r2SCAN run on Hg2Zn3Se3Te2 (No. 8) finished: atomic volume = 27.5 Å³ per atom
HSE06 run on CsBH2F2 (No. 44) finished: atomic volume = 18.0 Å³ per atom
PBEsol run on Ag4TeO4S (No. 198) finished: CBM effective mass = 0.34 m₀
PBEsol run on BaAu4Bi4 (No. 87), lattice fixed to that of CaAu4Bi4 (remark: doubtful) finished: nearest-neighbor distance averaged over all atoms = 2.850 angstrom
HSE06 run on MoCo4Al5 (No. 123), (001) in-plane biaxial strain of -2.4% finished: calculated energy gap = 0.00 eV
PET-OMat-S (machine-learned potential) run on TaNi3Ge2 (No. 194) finished: atomic volume = 13.1 Å³ per atom
HSE06+D3(BJ) run on H5PCl2 (No. 44) finished: CBM effective mass = 0.48 m₀
r2SCAN run on MgHCl (No. 194) finished: direction-averaged hole mass m_h (harmonic mean) = 0.872 m₀
HSE06 run on SrPb5Te6 (No. 12), (001) in-plane biaxial strain of -3% finished: calculated smallest direct gap = 1.400 eV, E_strained − E_unstrained = 11.43 meV atom⁻¹, mean in-plane stress (negative in compression) = -1.856 GPa
HSE12s run on Ba2TaO4 (No. 139), -0.8% strain applied along the [001] axis finished: density of states N(E) averaged over approximately E_F ± 0.2 eV = 0.249 states/eV per atom, E_strained − E_unstrained = 0.653 meV atom⁻¹, uniaxial stress (tension positive) = -1.481 GPa
r2SCAN run on Mn2Ru2PdPt5Ni6 (No. 42) finished: density = 13.47 g/cm^3, nearest-neighbor distance averaged over all atoms = 2.625 angstrom, a = 7.489 angstrom, unit cell dimension b = 7.498 angstrom, c = 15.34 angstrom, average Ru-site bond length (12 nearest neighbors) = 2.632 angstrom
HSE06 run on orthorhombic MgSiN2 (Pna21) finished: CBM effective mass = 0.36 m₀
r2SCAN run on Sr4SbPBr2 (No. 11) (remark: doubtful) finished: CBM effective mass = 0.43 m₀
r2SCAN+D3(BJ) run on C14H14Cl2N2OHg (P-1), on the lattice of C14H14Cl2N2OZn finished: calculated energy gap = 2.05 eV
evGW@r2SCAN run on LiScHf2O6 (R3) finished: calculated energy gap = 7.82 eV
WC run on CsCl-type CoSi (Pm-3m), no spin finished: density of states N(E) averaged over approximately E_F ± 0.4 eV = 0.909 states/eV per atom